Calculated properties

* Ba1 Ga3 Mg1 (I4mm): HSE06 formation energy -0.4 eV/atom